DFT results

crystal & symmetry & case & theory & remark & surface energy [J/m^2] & measured \\
\hline
Ti$_{2}$CN(110) surface & P4/mmm & film thickness 4.3 Å & DFT-PBE & - & 1.52 & - \\
B27 TiSi(001) surface & - & film thickness 7.4 Å & DFT-PBE & - & 2.45 & - \\
hexagonal NbSi$_{2}$(0001) surface & - & film thickness 10.9 Å & PET-OMAD-S (machine-learned potential) & - & 2.13 & - \\
IrBi2 (010) surface & P21/c & 6.8 Å slab & DFT-PBEsol & - & 0.89 & - \\
Sc$_{2}$Ni$_{2}$Sn(100) surface & P4/mbm & film thickness 7.0 Å & DFT-r2SCAN & doubtful: it includes the strain energy of another functional's geometry & 1.57 & - \\
AuNiSb2 & P-3m1 & (11-20) surface, 6.3 Å film & PET-OMat-S (machine-learned potential) & - & 0.66 & - \\
MnCoPb(11-20) surface & P6$_{3}$/mmc & film thickness 4.5 Å & PET-OMat-S (machine-learned potential) & - & 0.48 & - \\
alpha-LiAlO$_{2}$(11-20) surface & R-3m & film thickness 7.1 Å & DFT-PBEsol & doubtful: it includes the strain energy of another functional's geometry & 2.20 & - \\
GdRuPdSi$_{2}$(100) surface & I-4m2 & film thickness 8.2 Å & SevenNet-l3i5 (machine-learned potential) & - & 1.40 & - \\
Ir4Cd & R-3m & (10-11) surface, 7.1 Å film & DFT-PBEsol & - & 2.49 & - \\
rhombohedral BiAlO$_{3}$(11-20) surface & R3c & film thickness 10.7 Å & DFT-PBEsol & - & 1.35 & - \\
TaAs$_{2}$(100) surface & C2/m & film thickness 12.2 Å & DFT-r2SCAN & - & 1.62 & - \\
wurtzite MgO(10-10) surface & P6$_{3}$mc & film thickness 8.6 Å & rigid-ion Morse (force field) & - & 1.22 & MgO (Fm-3m): mean surface energy 1 J/m² (298 K, in vacuum) \\
FeCoB$_{2}$(010) surface & Pmc2$_{1}$ & film thickness 3.9 Å & DFT-PBEsol & - & 3.30 & - \\
BaHfO$_{2}$(11-20) surface & R3m & film thickness 7.3 Å & DFT (LDA) & - & 0.37 & - \\
TaNb$_{2}$C$_{3}$(010) surface & Immm & film thickness 4.5 Å & DFT-PBE & - & 1.61 & - \\